| Compound | Symmetry | System | Method | Remark | Result |
|---|---|---|---|---|---|
| a-Ga-Zn-O (cation ratio Ga:Zn = 1:2) | - | O atom (neighbours Ga at 1.86 Å (which has 4 O), Ga at 1.91 Å (4 O), Zn at 2.05 Å (4 O), Zn at 2.05 Å (4 O); 3.43 Å from the defect) at an O vacancy (charge +2; the missing O was bonded to 1 Ga and 2 Zn; nearest metals Zn at 2.5 Å, Zn at 2.5 Å, Ga at 2.9 Å, Ga at 3.1 Å and Ga at 3.4 Å) | LAK on r2SCAN geometries | such values missed their lab check; a learned potential made the glass; includes a lasting rearrangement of the glass | quadrupole coupling C_Q of ¹⁷O -2.44 MHz; field-gradient asymmetry η 0.44 |
| Hf0.5Zr0.5O2:Ge (Pca2₁, Ge on 6.25% of cation sites) | - | 0% biaxial strain relative to the polar phase's (001) plane, lowest-energy orientation for this phase, one Hf15Zr15Ge2O64 SQS cell | r2SCAN+rVV10 | - | effective coordination number of Ge 5.6; mean bond length of Ge 1.922 Å; effective coordination number of Hf 6.5; mean bond length of Hf 2.120 Å; effective coordination number of Zr 6.6; mean bond length of Zr 2.138 Å |
| (10-10)-oriented AlN with one Al–OH bond per surface Al and one N–H bond per surface N | - | etch step *Al + *OH + HCl(g) → *Al-Cl + H2O(g) (HCl turning OH into H2O), simulation cell of 0.93 nm² | HSE06-D3(BJ)//r2SCAN+rVV10 | not checked against measurements; the surface is metastable, as it has a lower form | reaction energy (from the separated reactants to the separated products) -0.29 eV; reaction energy (from the separated reactants to the adsorbed products, before desorption) -0.79 eV; desorption energy of the gaseous product 0.50 eV |
| an O dangling bond (backed by one Si) with added H near the interface of SiO2 on Si0.75Ge0.25(001) strained to Si | - | 5.4 Å into the amorphous SiO2 from interface 1 | hybrid DFT (HSE06) | one site in one model; a lower structure may be missing; this method missed its lab check | binding energy (positive if bound) relative to a free H atom (Fermi level at the VBM of Si0.75Ge0.25) 5.02 eV; binding energy (positive if bound) relative to a free H atom (Fermi level at mid-gap of Si0.75Ge0.25) 4.57 eV; binding energy (positive if bound) relative to a free H atom (Fermi level at the CBM of Si0.75Ge0.25) 4.11 eV |
| bare Mo(110) versus amorphous TiO2 with 4.1 OH per nm² | - | initial uptake of MoO2Cl2 after the inhibitor butanal (100 Pa; a full layer wherever it stays), precursor at 10 Pa | transition-state theory on optB88-vdW//r2SCAN+rVV10 (no better than guessing on published processes) | r2SCAN+rVV10 missed its lab check on sticking probabilities; first steps on ideal surfaces, not a film's selectivity; one patch of a glass that a learned potential made; this approach missed its lab check on selectivity; uptake on Mo(110) is rough; uptake on TiO2 is rough | log10 of the uptake rate on Mo(110) over that on TiO2 (250 °C) -11.6; log10 of the uptake rate on Mo(110) over that on TiO2 (400 °C) -10.2 |
| polar orthorhombic (Pca21) HfO2 with Pb on 6.25% of the cation sites and compensating vacancies on 3.12% of the O sites | - | stress-free, one quasi-random Hf30Pb2O62 cell, single domain, axis 1 the long one and 3 along the polarization as counted from fluorite | DFT (r2SCAN) | not checked against measurements | piezoelectric constant e33 -1.16 C/m²; piezoelectric constant e31 -1.88 C/m²; piezoelectric constant e32 -1.62 C/m²; piezoelectric constant e15 -0.32 C/m²; piezoelectric constant e24 0.53 C/m² |
| wet-etch step in which aqueous F⁻ breaks the Si-C bond of the SiC or SiCO model cluster Si(CH2SiH3)2(OH)-CH2SiH3 | - | 3 additional explicit water molecules, 1 M etchant, associative mechanism | r2SCAN-D4/SMD//B3LYP-D4 | this method missed its lab check | Gibbs energy of the reactant complex relative to the separated reactants (25 °C) 16.5 kJ/mol; Gibbs energy of the intermediate relative to the separated reactants (adduct, 25 °C) 62.9 kJ/mol; Gibbs energy of the second transition state relative to the separated reactants (Si-C breaks and H transfer, 25 °C) 138.6 kJ/mol; Gibbs energy of the product complex relative to the separated reactants (25 °C) -51.3 kJ/mol |
| gas-phase oxidative addition of CH3CH2I to Ir(acac) to give Ir(C2H5)(acac)I | - | acac: acetylacetonate | collision theory for hard spheres 5 Å across | not checked against measurements; no saddle was found, and the real rate may be far lower; may be far slower at low pressure; a second search found a slower path, over a saddle; backside and radical paths weren't searched | log10 of an upper bound on the rate constant in cm³ molecule⁻¹ s⁻¹ (100 °C, high-pressure limit) -9.7; log10 of an upper bound on the rate constant in cm³ molecule⁻¹ s⁻¹ (200 °C, high-pressure limit) -9.6; log10 of an upper bound on the rate constant in cm³ molecule⁻¹ s⁻¹ (300 °C, high-pressure limit) -9.6; log10 of an upper bound on the rate constant in cm³ molecule⁻¹ s⁻¹ (400 °C, high-pressure limit) -9.5 |
| reduced-density amorphous InGaZnO4 (ρ = 5.53 g cm⁻³) | - | Ga atom (neighbours O at 1.84, 1.85, 1.85 and 1.86 Å; nearest metal Zn at 3.11 Å; 4.58 Å from the defect) at an O vacancy (charge +1; the missing O was bonded to 2 In, 1 Ga and 1 Zn; nearest metals Ga at 1.7 Å, Zn at 2.0 Å, In at 2.5 Å, In at 2.9 Å and Ga at 3.2 Å) | HSE06 on r2SCAN geometries | not checked against measurements; a learned potential made the glass; this method's Ga and In couplings were 30 to 70% too small in two measured radicals; the isotropic part lacks core polarization; this form is never the stable one in HSE06 | isotropic ⁶⁹Ga hyperfine coupling 102 MHz; principal ⁶⁹Ga hyperfine value (smallest in size) 97.0 MHz; principal ⁶⁹Ga hyperfine value (middle in size) 98.0 MHz; principal ⁶⁹Ga hyperfine value (largest in size) 113 MHz |
| cyclic adsorbate cyclo[CH2CH2CH2CH2CH2] on a Ru(10-15) slab | - | - | detailed balance with unit sticking on rev-vdW-DF2 | this method missed its lab check on binding energies | log10 of the desorption rate constant in s⁻¹ (200 °C) 8.4; log10 of the desorption rate constant in s⁻¹ (300 °C) 9.8; log10 of the desorption rate constant in s⁻¹ (400 °C) 10.8 |
| LiNbO3-type lithium tantalate | - | Ga at the Ta position (GaTa) | G₀W₀@r2SCAN + r2SCAN relaxation energies | the carriers may be the host's own; a charge may not be stable; the host's gap is unsure; the carriers probably lie mostly on the host's atoms; a doubtful quasiparticle; not converged with the cell's size; not checked against measurements | transition level above valence band (+4/+3) 0.18 eV |
| Hf2Al3 | Fdd2, #43 | - | rev-vdW-DF2 | not checked against measurements | harmonic free energy of formation at 200 °C -0.399 eV/atom; harmonic free energy of formation at 300 °C -0.394 eV/atom; harmonic free energy of formation at 400 °C -0.389 eV/atom |
| amorphous HfO2 with 6.7 OH per nm² | - | reaction [C6H13S]* + Hf(NMe2)4 → NMe2* + [C6H13S]Hf(NMe2)3 (Hf(NMe2)4 = tetrakis(dimethylamido)hafnium) at a full inhibitor layer of hexanethiol (bound by HexSH + OH* → C6H13S* + H2O; 4.2 per nm²), 1.19 nm² cell | optB88-vdW//r2SCAN+rVV10 | not checked against measurements; from a constrained structure, not a true saddle; one patch of a glass that a learned potential made; the constraint may raise the top; the products lie above the transition state | transition-state energy (relative to the separated reactants) 1.04 eV |
| the reaction TaF5* + AlI3* → AlFI3* + TaF4* on Al-terminated Al3Ta(110) | - | - | RPBE//rev-vdW-DF2 | this method puts whole depositions too far uphill; an adsorbate has partly split | reaction energy (each species adsorbed separately) 0.25 eV |
| freestanding (010)-oriented nonpolar Pbcn Hf0.5Zr0.5O2 thin film with a thickness of 6 cation layers | - | indices in the a, b, c = 4.9, 5.7, 5.2 Å setting, Hf/Zr alternating plane by plane, adsorbate-free | one-shot HSE06 on r2SCAN+rVV10 orbitals and geometries | this method missed its lab check; the k-mesh can miss a band edge | ionisation energy (from the bulk band edge, face with the higher vacuum level) 8.79 eV; ionisation energy (from the bulk band edge, face with the lower vacuum level) 8.46 eV |
| germanium (Ge) | - | Sn–B defect pair (SnGe–BGe), at the experimental lattice parameters, charge state -1 | DFT (r2SCAN) | such values missed their lab check; one k-point can split like atoms by about 0.3 eV | initial-state Ge 2p binding-energy shift from the perfect crystal (mean over 3 atoms 2.7 Å from the defect's centre) -0.28 eV; initial-state Ge 2p binding-energy shift from the perfect crystal (mean over 3 atoms 3.3 Å from the defect's centre) -0.36 eV; initial-state Ge 2p binding-energy shift from the perfect crystal (mean over 5 atoms 4.0 Å from the defect's centre) -0.19 eV; initial-state Ge 2p binding-energy shift from the perfect crystal (mean over 3 atoms 4.8 Å from the defect's centre) -0.25 eV |